First-principles data

## Mg3H2Cl4 (I4/mmm), (100) surface, 3.6 Å film
DFT-PBEsol results
calculated min. direct gap: 4.280 eV

## Tl2WCl6 (110) surface (Fm-3m), 10.7 Å film
DFT-PBEsol results
density of states within about 0.2 eV of the Fermi energy: 1.242 states/eV per atom

## PtNi2 (Immm), neutral Ni vacancy, 27-atom cell
DFT-PBEsol results
density of states within about 0.4 eV of the Fermi energy: 1.442 states/eV per atom
spin polarization ratio near the Fermi energy: -51.38 %
maximum local spin moment: 0.799 Bohr magnetons

## MgCdZnO3 (11-20) surface (P3m1), 5.0 Å film
DFT-PBE results
surface energy σ: 0.87 J/m2